Calculated properties

bare TiN (100) substrate, surface Ti atom (bonded to 5 N, and to Cl of the adsorbate; 0.1 Å below the adsorbate-free surface's top heavy atom) beside intact adsorbed SiMe3Cl, surface coverage 0.86 nm⁻² / RPBE ΔSCF on r2SCAN+rVV10 geometries (remark: its lab check passed, but had no case like this; at best metastable, as a reacted form is lower) / ΔEB(Ti 2p3/2) relative to the substrate line: 0.07 eV